tetragonal BiF2Pb2SbZn2 in No. 99 / MS0 / volume: 21.8 Å^3/atom
BeCuGaTe3 in Cm / DFT (PBEsol) / theoretical minimum direct band gap: 0.713 eV
orthorhombic Al4As3P in No. 25 / DFT (r2SCAN) (remark: without LO-TO splitting) / highest-frequency Γ mode without LO–TO splitting: 419 1/cm
hexagonal Ni2Si3 in No. 194 / DFT (PBEsol) / ΔHf: -0.49 eV per atom
orthorhombic IrNiPt2Ta2Zn2 in No. 21, +1.6% (001) biaxial strain, out-of-plane dimension fixed / DFT (PBEsol) (remark: without LO-TO splitting) / highest-frequency Γ mode without LO–TO splitting: 215 1/cm
Hf6CNO in P312 / DFT (LDA) / density of states N(E) averaged over approximately EF ± 0.2 eV: 0.667 states/eV per atom
Ti2Mn2Ru in R-3m / r2SCAN+rVV10 (remark: doubtful) / volume: 14.6 Å^3/atom
monoclinic As3Nb3PSb2Ta3 in No. 5, biaxial ε∥ = -2.25%, (001) plane / DFT (LDA) / volume: 17.2 Å^3/atom
dehydroxylated pyrophyllite (Al2Si4O11) in P-1, +2.25% biaxial strain in the (001) plane / r2SCAN+D3(BJ) / E_strain: 12.87 meV/atom / ⟨σ∥⟩ (tension positive): 7.397 GPa
rhombohedral MgS2Zn in No. 166 / DD-PBE0 / theoretical energy gap: 3.35 eV
Ti2Ge3C5 in P3m1 / hybrid DFT (HSE06) / theoretical minimum direct band gap: 2.389 eV
tetragonal Ag2Mg3Rh in No. 123 / r2SCAN+SOC / ΔHf: -0.32 eV per atom
tetragonal CuKO2Rb4Se in No. 123 / DFT (PBEsol) / ΔHf: -1.07 eV per atom
monoclinic HfS6TiZr in No. 8 / DFT (r2SCAN) (remark: doubtful: it includes the strain energy of another functional's geometry) / ΔHf: -1.71 eV per atom
Ba2PdGa in R3m / DFT (PBEsol) / lowest q = 0 optical phonon frequency ν_opt (minus sign if imaginary): 49.85 1/cm
monoclinic AsBi2SSe in No. 12 / TM / theoretical energy gap: 0.23 eV
monoclinic Co4FePd in No. 10 / PBEsol+SOC / density of states N(E) averaged over approximately EF ± 0.2 eV: 0.951 states/eV per atom / maximum spin magnetic moment on a single atom: 2.732 μ_B / maximum absolute m_orb over all atomic sites: 0.085 μ_B
rhombohedral KLi2P in No. 160 / B3LYP / theoretical energy gap: 1.50 eV
YHf2Rh3 in P4/mmm / DFT (r2SCAN) / volume: 18.3 Å^3/atom
hexagonal AlCMoTa in No. 186 / DFT (PBEsol) / ΔHf: -0.40 eV per atom
hexagonal Hf2OSi in No. 194, biaxial ε∥ = +1.5%, (0001) plane / WC (remark: doubtful) / density of states N(E) averaged over approximately EF ± 0.2 eV: 0.322 states/eV per atom
monoclinic Hg2S3SeTe2 in No. 8 / HSE06+D3 / highest Gamma-point phonon wavenumber of the calculated cell: 352.1 1/cm
Cd3SnTe4 in I-42m / DFT (r2SCAN) / εs: 13.3
tetragonal AuPtSi2Sr in No. 119 / PET-OMAD-S (machine-learned potential) / lowest q = 0 optical phonon frequency ν_opt (minus sign if imaginary): 62.44 1/cm